First-principles data

compound & space group & functional & highest spin moment in any atom-centred sphere [μ_B] \\
\hline
Ba4CaMo3O12 & Immm & r2SCAN+U & 1.00 \\
RbIrHCl$_{6}$ & Pm, no. 6 & r2SCAN+rVV10 & 0.49 \\
Ti$_{5}$Mn & P4/mmm, no. 123 & DFT (r2SCAN) & 0.79 \\
MnVO(PO4) & P-1 & r2SCAN+U & 4.07 \\